compound & system & method & remark & result \\
\hline
N dangling bond (backed by two Ga and one Al) with O in place of the N near the interface of SiO2 on the polar faces of Al0.25Ga0.75N & 1.1 Å deep in Al$_{0.25}$Ga$_{0.75}$N, interface 2, N-face (000$\bar{1}$) Al$_{0.25}$Ga$_{0.75}$N/SiO$_2$ & HISS & one site in one model; not checked against measurements & passivation reaction energy (negative if exothermic) exchanging atoms with O2 molecules and N2 molecules (Fermi level at mid-gap of Al0.25Ga0.75N) -4.56 eV \\
an N dangling bond (backed by three Ga) with O in place of the N near the interface of Al2SiO5 on GaN(0001) & 1.2 Å into the GaN from interface 2, the N face, (000-1), of GaN against Al2SiO5 & DFT-r2SCAN & one site in one model; not checked against measurements & passivation reaction energy (negative if exothermic) exchanging atoms with O2 molecules and N2 molecules (Fermi level at mid-gap of GaN) -4.01 eV \\
N dangling bond (backed by two Si) with O in place of the N near the interface of nitrided SiO2 on Si(001) & within non-crystalline SiO$_2$, 2.0 Å from interface no. 2 & HISS & one site in one model; not checked against measurements & passivation reaction energy (negative if exothermic) exchanging atoms with O2 molecules and N2 molecules (Fermi level at mid-gap of Si) -4.74 eV \\
N dangling bond (backed by two Ga and one Al) with O in place of the N near the interface of Al2O3 on Al0.25Ga0.75N(0001) & 1.3 Å deep in Al$_{0.25}$Ga$_{0.75}$N, interface 2, N-face (000$\bar{1}$) Al$_{0.25}$Ga$_{0.75}$N/Al$_2$O$_3$ & DFT-HSE06 & one site in one model; not checked against measurements & passivation reaction energy (negative if exothermic) exchanging atoms with O2 molecules and N2 molecules (Fermi level at mid-gap of Al0.25Ga0.75N) -4.30 eV \\
N dangling bond (backed by two Si) with O in place of the N near the interface of Si4O5N2 on Si(001) & within non-crystalline Si$_4$O$_5$N$_2$, 3.7 Å from interface no. 2 & DFT-HSE06 & one site in one model; not checked against measurements & passivation reaction energy (negative if exothermic) exchanging atoms with O2 molecules and N2 molecules (Fermi level at mid-gap of Si) -4.65 eV \\